Simulation summary

- c-elemental silicon, pair made of Se at a substitutional site and Pt at a substitutional site, charge +1, spin 1/2, about C1 symmetry, nucleus: Si with 4 Si at 2.35 to 2.36 Å, 3.87 Å from the atom with the most spin: HSE06 hybrid DFT (remark: sensitive to the k-mesh; rough, as it's sensitive to the k-mesh; the isotropic part lacks core polarization) weakest principal silicon-29 hyperfine coupling -29.6 MHz, ²⁹Si principal hyperfine coupling constant (intermediate in magnitude) -31.2 MHz, silicon-29 hyperfine interaction along the principal axis of strongest coupling -45.3 MHz
- 4H-carborundum (P63mc, #186), pair made of Si-site P and C-site Cl, 4H polytype, charge -1, spin 1/2, on the hexagonal site of C and the quasi-cubic site of Si, about C1 symmetry, nucleus: Si with 4 C at 1.88 to 1.90 Å, 2.67 Å from the atom with the most spin: HSE06 hybrid DFT (remark: the isotropic part lacks core polarization) weakest principal silicon-29 hyperfine coupling -0.78 MHz, ²⁹Si principal hyperfine coupling constant (intermediate in magnitude) -0.92 MHz, silicon-29 hyperfine interaction along the principal axis of strongest coupling -6.64 MHz